Computed values

| Crystal | Case | Functional | Remark | Shift in the O K-edge absorption threshold with respect to the same atom without the defect [eV] | Shift in the center of gravity of the O K-edge absorption relative to the same atom without the defect [eV] |
|---|---|---|---|---|---|
| a-In-Ga-O (cation ratio In:Ga = 1:1) | O atom (neighbours Ga at 1.90 Å (which has 4 O), Ga at 1.96 Å (4 O), In at 2.27 Å (5 O), In at 2.32 Å (5 O); 2.5 Å from the defect) at an O vacancy (charge +2; the missing O was bonded to 1 In and 2 Ga; nearest metals In at 2.1 Å, Ga at 2.2 Å, Ga at 2.3 Å, Ga at 2.7 Å and Ga at 3.2 Å) | r²SCAN with a full core hole | such values missed their lab check; a learned potential made the glass; includes a lasting rearrangement of the glass | 0.16 | -0.56 |
| In-Ga-Zn oxide (amorphous, 10:1:1 metal atomic ratio) | O atom (neighbours In at 2.03 Å (which has 4 O), In at 2.15 Å (5 O), In at 2.36 Å (6 O); 1.37 Å from the defect) at an O vacancy (charge +2; the missing O was bonded to 3 In; nearest metals In at 2.1 Å, In at 2.3 Å, In at 2.5 Å, In at 2.9 Å and In at 3.4 Å) | r²SCAN with a full core hole | such values missed their lab check; a learned potential made the glass | -0.86 | -0.61 |
| melt-quenched amorphous InGaZnO4 (quench rate 270 K/ps) | O atom (neighbours Ga at 1.86 Å (which has 5 O), Zn at 1.94 Å (4 O), In at 2.13 Å (5 O); 2.62 Å from the defect) at an O vacancy (charge 0; the missing O was bonded to 2 Ga and 1 Zn; nearest metals Zn at 1.6 Å, Ga at 1.8 Å, Ga at 1.8 Å, Zn at 3.2 Å and In at 3.4 Å) | LAK with a full core hole on r²SCAN geometries | such values missed their lab check; a learned potential made the glass | -0.45 | -0.19 |
| In-Ga-Zn oxide (amorphous, 5:1:6 metal atomic ratio) | O atom (of a hydroxyl; neighbours Zn at 2.09 Å (which has 4 O), In at 2.32 Å (6 O), In at 2.39 Å (5 O); H at 0.968 Å; 0.97 Å from the defect) at interstitial H (charge +1; as a hydroxyl; nearest metals Zn at 2.6 Å, In at 2.7 Å, In at 2.7 Å, In at 2.9 Å and Zn at 2.9 Å) | r²SCAN with half a core hole | such values missed their lab check; a learned potential made the glass | 2.38 | 1.39 |
| In-Ga-Zn oxide (amorphous, 4:2:3 metal atomic ratio) | O atom (neighbours In at 2.01 Å (which has 4 O), In at 2.17 Å (6 O), In at 2.30 Å (6 O), Zn at 2.32 Å (5 O); 2.28 Å from the defect) at an O vacancy (charge +2; the missing O was bonded to 2 In and 1 Zn; nearest metals Zn at 2.0 Å, In at 2.4 Å, In at 2.6 Å, In at 3.1 Å and Zn at 3.1 Å) | r²SCAN with a full core hole | such values missed their lab check; a learned potential made the glass | -0.67 | 0.10 |
| amorphous In2O3 | O atom (neighbours In at 2.09 Å (which has 6 O), In at 2.14 Å (5 O), In at 2.17 Å (6 O), In at 2.20 Å (5 O); 3.01 Å from the defect) at an O vacancy (charge 0; the missing O was bonded to 4 In; nearest metals In at 1.6 Å, In at 1.8 Å, In at 2.2 Å, In at 2.5 Å and In at 3.6 Å) | r²SCAN with a full core hole | such values missed their lab check; a learned potential made the glass | -0.28 | 0.45 |
| In-Ga-Zn oxide (amorphous, 1:1:4 metal atomic ratio) | O atom (neighbours Ga at 1.90 Å (which has 4 O), Zn at 1.94 Å (4 O), Zn at 1.98 Å (3 O), Zn at 2.05 Å (3 O); 3.17 Å from the defect) at an O vacancy (charge 0; the missing O was bonded to 4 Zn; nearest metals Zn at 1.5 Å, Zn at 1.8 Å, Zn at 1.9 Å, Zn at 3.2 Å and Zn at 3.3 Å) | r²SCAN with a full core hole | such values missed their lab check; a learned potential made the glass | -0.37 | -0.05 |
| amorphous In-Ga-Zn oxide (In:Ga:Zn = 3:1:1) | O atom (of a hydroxyl; neighbours Zn at 1.97 Å (which has 4 O), In at 2.20 Å (6 O); H at 0.988 Å; 0.99 Å from the defect) at interstitial H (charge +1; as a hydroxyl; nearest metals Zn at 2.4 Å, In at 2.6 Å, Ga at 2.7 Å, In at 3.1 Å and In at 3.1 Å) | LAK with a full core hole on r²SCAN geometries | such values missed their lab check; a learned potential made the glass | 1.02 | 0.83 |
| In-Ga-Zn oxide (amorphous, 1:2:1 metal atomic ratio) | O atom (neighbours Ga at 1.85 Å (which has 4 O), Zn at 1.95 Å (4 O), In at 2.09 Å (4 O); 3.35 Å from the defect) at an O vacancy (charge 0; the missing O was bonded to 1 In, 2 Ga and 1 Zn; nearest metals Ga at 1.6 Å, In at 1.6 Å, Zn at 1.9 Å, Ga at 3.2 Å and Ga at 3.2 Å) | r²SCAN with half a core hole | such values missed their lab check; a learned potential made the glass; includes a lasting rearrangement of the glass | -0.25 | 0.13 |
| In-Ga-Zn oxide (amorphous, 1:3:6 metal atomic ratio) | O atom (neighbours Zn at 1.85 Å (which has 3 O), Zn at 1.90 Å (4 O), Zn at 1.94 Å (4 O); 2.81 Å from the defect) at an O vacancy (charge 0; the missing O was bonded to 1 In, 1 Ga and 1 Zn; nearest metals Ga at 1.7 Å, In at 1.8 Å, Zn at 2.5 Å, Zn at 3.3 Å and Zn at 3.5 Å) | r²SCAN with a full core hole | such values missed their lab check; a learned potential made the glass | -0.44 | -0.03 |
| amorphous In-Ga oxide (In:Ga = 3:1) | O atom (of a hydroxyl; neighbours In at 2.23 Å (which has 6 O), In at 2.25 Å (6 O), In at 2.36 Å (6 O); H at 0.989 Å; 0.99 Å from the defect) at interstitial H (charge +1; as a hydroxyl; nearest metals In at 2.6 Å, In at 2.7 Å, In at 2.8 Å, In at 2.9 Å and In at 3.0 Å) | LAK with a full core hole on r²SCAN geometries | such values missed their lab check; a learned potential made the glass; includes a lasting rearrangement of the glass | 2.07 | 1.20 |
| In-Ga-Zn oxide (amorphous, 1:3:2 metal atomic ratio) | O atom (of a hydroxyl; neighbours Ga at 2.05 Å (which has 5 O), In at 2.28 Å (5 O), In at 2.34 Å (6 O); H at 0.991 Å; 0.99 Å from the defect) at interstitial H (charge +1; as a hydroxyl; nearest metals Ga at 2.4 Å, Zn at 2.6 Å, In at 2.6 Å, Ga at 2.7 Å and Zn at 2.9 Å) | r²SCAN with a full core hole | such values missed their lab check; a learned potential made the glass | 1.61 | 0.73 |
| In-Ga-Zn oxide (amorphous, 2:1:1 metal atomic ratio) | O atom (neighbours Ga at 1.82 Å (which has 4 O), In at 2.08 Å (5 O), In at 2.23 Å (6 O); 3.39 Å from the defect) at an O vacancy (charge 0; the missing O was bonded to 3 In and 1 Zn; nearest metals Zn at 1.7 Å, In at 1.8 Å, In at 2.2 Å, In at 2.6 Å and Zn at 3.5 Å) | r²SCAN with half a core hole | such values missed their lab check; a learned potential made the glass | -0.49 | 0.02 |
| a-In-Zn-O (cation ratio In:Zn = 1:3) | O atom (neighbours Zn at 1.95 Å (which has 4 O), Zn at 2.00 Å (4 O), Zn at 2.02 Å (4 O), Zn at 2.12 Å (3 O); 3.7 Å from the defect) at an O vacancy (charge 0; the missing O was bonded to 2 In and 2 Zn; nearest metals In at 1.4 Å, Zn at 2.1 Å, In at 2.7 Å, Zn at 3.2 Å and Zn at 3.3 Å) | r²SCAN with a full core hole | such values missed their lab check; a learned potential made the glass; includes a lasting rearrangement of the glass | -0.04 | -0.14 |
| amorphous In-Ga-Zn oxide (In:Ga:Zn = 3:1:2) | O atom (of a hydroxyl; neighbours Zn at 2.14 Å (which has 5 O), In at 2.15 Å (6 O), In at 2.57 Å (6 O); H at 0.979 Å; 0.98 Å from the defect) at interstitial H (charge +1; as a hydroxyl; nearest metals Zn at 2.4 Å, In at 2.5 Å, In at 2.7 Å, Ga at 3.0 Å and In at 3.0 Å) | LAK with a full core hole on r²SCAN geometries | such values missed their lab check; a learned potential made the glass | 1.92 | 0.92 |
| Ga2O3 with an amorphous structure | O atom (of a hydroxyl; neighbours Ga at 2.00 Å (which has 6 O), Ga at 2.00 Å (5 O), Ga at 2.32 Å (5 O); H at 1.006 Å; 1.01 Å from the defect) at interstitial H (charge +1; as a hydroxyl; nearest metals Ga at 2.4 Å, Ga at 2.5 Å, Ga at 2.6 Å, Ga at 2.6 Å and Ga at 2.7 Å) | LAK with a full core hole on r²SCAN geometries | such values missed their lab check; a learned potential made the glass | 1.04 | 0.65 |
| In-Ga-Zn oxide (amorphous, 4:1:1 metal atomic ratio) | O atom (neighbours In at 2.09 Å (which has 5 O), In at 2.18 Å (5 O), In at 2.27 Å (5 O), In at 2.41 Å (5 O); 2.61 Å from the defect) at an O vacancy (charge 0; the missing O was bonded to 2 In and 1 Ga; nearest metals In at 1.6 Å, In at 1.8 Å, Ga at 2.8 Å, In at 3.2 Å and In at 3.9 Å) | r²SCAN with a full core hole | such values missed their lab check; a learned potential made the glass; includes a lasting rearrangement of the glass | -0.13 | -0.28 |
| In-Ga-Zn oxide (amorphous, 5:1:3 metal atomic ratio) | O atom (of a hydroxyl; neighbours Zn at 1.96 Å (which has 4 O), In at 2.20 Å (6 O), In at 2.63 Å (6 O); H at 0.997 Å; 1.0 Å from the defect) at interstitial H (charge +1; as a hydroxyl; nearest metals Zn at 2.4 Å, In at 2.5 Å, In at 2.8 Å, In at 3.0 Å and In at 3.1 Å) | LAK with a full core hole on r²SCAN geometries | such values missed their lab check; a learned potential made the glass | 1.99 | 0.91 |